According to r2SCAN+rVV10, tetrakis(dimethylamido)hafnium adsorbed on a full inhibitor layer of CF3COOH (bound by CF3COOH → C2O2F3* + ½ H2; 6.1 per nm²), less one molecule per cell, on bare Cu(111) (1.48 nm² cell) has a shortest distance from the molecule's Hf to an inhibitor's F of 2.56 Å, a height of the precursor's Hf above the undisturbed layer's top heavy atom of 1.3 Å and a net Bader charge of the adsorbed molecule of 0.66 e.